First-principles data

the reaction TiCl4* → TiCl3* + Cl* on Si-terminated C54-TiSi2(111) precovered with 5.9 Cl per nm², 1.36 nm² cell | r²SCAN+rVV10//rev-vdW-DF2 (remark: the same calculation in rev-vdW-DF2 missed its lab check on clean surfaces' barriers; the surface itself rearranges; the layer rearranges into a higher form than its reference, and a lower one may exist) | activation barrier from the adsorbed reactant 0.74 eV
elementary step *NO → *N + *O on the Co/Si-terminated (110) surface of CoSi2 | r²SCAN+rVV10//rev-vdW-DF2 (remark: the same calculation in rev-vdW-DF2 missed its lab check) | activation barrier from the adsorbed reactant 0.23 eV
surface reaction SiClI2(a) → SiI2(a) + Cl(a) on the Si termination of hexagonal MoSi2(10-11) | rev-vdW-DF2 (remark: this method missed its lab check; the surface itself rearranges) | activation barrier from the adsorbed reactant 0.52 eV
loss of one H atom from adsorbed BH2Br to the Mo(110) surface, leaving BHBr* and H* | RPBE//rev-vdW-DF2 | activation barrier from the adsorbed reactant 0.51 eV | energy of the transition state relative to the gas-phase reactant -1.64 eV
loss of one Cl atom from adsorbed Al(CH3)3Cl to the Cu(111) surface, leaving Al(CH3)3* and Cl* | RPBE//rev-vdW-DF2 (remark: only an estimate, as no saddle converged; the top lies below the separated reactants or products) | activation barrier from the adsorbed reactant 0.08 eV
loss of one H atom from adsorbed CH2CHCHCH2 to the Rh(111) surface, leaving CH2CHCHCH* and H* | RPBE//rev-vdW-DF2 | activation barrier from the adsorbed reactant 0.65 eV | energy of the transition state relative to the gas-phase reactant -0.34 eV
CHNC(a) → CH(a) + CN(a), CoSi(100), Co/Si termination | r²SCAN+rVV10//rev-vdW-DF2 (remark: the same calculation in rev-vdW-DF2 missed its lab check; the slab's lower magnetic state isn't used) | activation barrier from the adsorbed reactant 1.00 eV
hfac ligand loss on Ru(0001) (AlH2(hfac)* → AlH2* + hfac*), hfac: hexafluoroacetylacetonate | RPBE//rev-vdW-DF2 | activation barrier from the adsorbed reactant 1.15 eV | energy of the transition state relative to the gas-phase reactant -0.17 eV